Computed values

1. h-BN (P63/mmc), O interstitial: r2SCAN+rVV10 Q_Bader(O), q = 0 -0.86 e, Q_Bader(O), q = -1 -1.21 e, Q_Bader(O), q = -2 -1.56 e
2. interstitial O in a stack of monoclinic HfO2(010) between TiN(001) electrodes with 7.5 more O per nm², in the electrode's outer plane at interface 1, 9.4×10¹³ per cm²: LAK (remark: one site in one model; the defect moves or rebonds away from this site) Bader partial charge of O -1.31 e
3. O on N's site in a stack of amorphous Al2O3 between TiN(001) electrodes, in the electrode's outer plane at interface 1, at a site bonded to 1 Al + 5 Ti, 8.6×10¹³ per cm²: DFT-PBEsol (remark: one site in one model) Bader partial charge of O -1.52 e
4. O_i in a TaN(001)/a-HfO2/TaN(001) stack with 4.8 extra O atoms/nm², within the electrode, d = 3.2 Å from interface 1, 8.0×10¹³ cm^-2: LAK (remark: one site in one model) Bader partial charge of O -1.30 e
5. interstitial O in a stack of orthorhombic Hf0.5Zr0.5O2 between W(001) electrodes with 6.0 more O per nm², within the electrode, d = 3.0 Å from interface 1, 7.5×10¹³ cm^-2: hybrid DFT (HSE06) (remark: one site in one model) Bader partial charge of O -1.35 e
6. interstitial oxygen in a monoclinic HfO2(001) stack between Ti3AlC(001) electrodes, within the electrode, d = 4.1 Å from interface 1, 7.5×10¹³ cm^-2: hybrid DFT (HSE06) (remark: one site in one model; run without spin) Bader partial charge of O -1.67 e
7. cristobalite-like GeSe2 (I-42d), O interstitial: r2SCAN+rVV10 Q_Bader(O), q = +2 -1.23 e, Q_Bader(O), q = -2 -1.25 e
8. β-SiC, substitutional O impurity at the C site: DFT (r2SCAN) Q_Bader(O), q = +2 -1.69 e, Q_Bader(O), q = +1 -1.70 e